{"compound": "WSTe on ZrS2", "method": "r2SCAN+rVV10", "remark": "unreliable, as it has next to no gap", "binding energy per unit area [meV Å⁻²]": 16.9, "interfacial distance [Å]": 3.58, "interface dipole (ID) [eV]": -0.683}
{"compound": "Fm-3m Al(100) on P21/c TaON(11-1)", "method": "r2SCAN+rVV10", "shortest interfacial contact distance [Å]": 1.76, "dipole-induced potential shift at the interface [eV]": -0.154}
{"compound": "In0.0625Al0.8125Ga0.125As0.9375Sb0.0625–GaAs heterointerface, (001) orientation, at the in-plane lattice constant of AlAs0.9375Sb0.0625", "method": "HSE06 + spin-orbit coupling", "barrier height for electrons going from In0.0625Al0.8125Ga0.125As0.9375Sb0.0625 to GaAs [eV]": -0.281, "barrier height for holes going from In0.0625Al0.8125Ga0.125As0.9375Sb0.0625 to GaAs [eV]": -0.376, "calculated band gap of In0.0625Al0.8125Ga0.125As0.9375Sb0.0625 [eV]": 1.85, "calculated band gap of GaAs [eV]": 1.19}
{"compound": "1L-CF/1L-GaS", "method": "HSE06 with r2SCAN's spin-orbit shift", "calculated band gap of GaS [eV]": 3.30, "calculated band gap of CF [eV]": 4.91}
{"compound": "Pmmn Cu3Sn(100) on Pmc21 ScAlN2(010) [wurtzite (10-10)]", "method": "r2SCAN+rVV10", "shortest interfacial contact distance [Å]": 2.04, "dipole-induced potential shift at the interface [eV]": 2.37}
{"compound": "P-3m1 CaI2(0001) on I4/mmm La2O2Te(101)", "method": "r2SCAN+rVV10 with HSE06 band edges", "barrier height for holes going from CaI2 to La2O2Te [eV]": -3.64, "barrier height for electrons going from La2O2Te to CaI2 [eV]": -1.98}
{"compound": "LiGeSe2", "space_group": "P-1, No. 2", "system": "partner: Ag(111), face: (1 0 0)", "method": "a learned potential, on a structure that it relaxed and DFT didn't", "ML force field W_adh for the interface with Ag(111) (MLFF-optimised structure, not re-optimised by DFT) [J m-2]": 0.58, "ratio of work of adhesion to work of cohesion for the interface with Ag(111) (relaxed and evaluated with a machine-learning interatomic potential, without DFT relaxation)": 0.24, "MLIP interfacial energy with Ag(111) (MLIP-relaxed geometry, no DFT relaxation) [J m-2]": 0.91}
{"compound": "cubic LaRh2(100) deposited on rhombohedral RbLaO2(10-14)", "method": "r2SCAN+rVV10 with HSE06 band edges", "remark": "this method failed a lab check: a barrier's change between two metals on one substrate", "Schottky barrier Φ_n [eV]": 1.36, "Schottky barrier Φ_p [eV]": 3.39}
{"compound": "P63/mmc Be(0001) on R-3m Sb2Te2Se(0001)", "method": "r2SCAN+rVV10", "remark": "this method failed a lab check: work of separation", "work of separation W_sep [J m-2]": 0.343}
{"compound": "MgSe0.5625S0.4375–Zn0.6875Hg0.3125Se heterointerface, (001) orientation, at the in-plane lattice constant of InP", "method": "HSE06 + spin-orbit coupling", "barrier height for electrons going from MgSe0.5625S0.4375 to Zn0.6875Hg0.3125Se [eV]": -1.31, "barrier height for holes going from MgSe0.5625S0.4375 to Zn0.6875Hg0.3125Se [eV]": -1.21, "calculated band gap of MgSe0.5625S0.4375 [eV]": 3.73, "calculated band gap of Zn0.6875Hg0.3125Se [eV]": 1.21}
{"compound": "hexagonal TaSi2(0001) on hexagonal Pr(0001)", "method": "r2SCAN+rVV10", "work of separation W_sep [J m-2]": 2.91, "shortest interfacial contact distance [Å]": 2.76, "contact potential difference [eV]": 1.02}
{"compound": "1L-WSSe/1L-BiOBr", "method": "r2SCAN+rVV10 with HSE06 band edges", "remark": "this method failed a lab check: barrier for holes", "barrier height for holes going from BiOBr to WSSe [eV]": -2.70}